DFT results

[hybrid DFT (HSE06)] ThAlSbO6 (P312): mean atomic volume = 12.5 Å^3/atom
[r2SCAN+rVV10] ordered Cd0.25Zn0.75Te (P-43m): hydrogenic donor binding energy = 14.3 meV, donor Bohr radius = 48.0 angstrom, static relative permittivity εr screening a point charge = 10.5
[DFT (r2SCAN)] GaNi2Tb6 (011) surface (Immm), treated as non-magnetic: workfunction = 3.14 eV
[r2SCAN+rVV10] CaCs4F6 (11-20) surface (R-3c): surface energy per unit area = 0.29 J/m²